First-principles data

A (11$\bar{2}$0) slab of Y$_2$NiZnO$_6$ (space group #148) (5.4 Å slab) was studied in DFT (PBEsol), where its electron affinity equals 5.77 eV.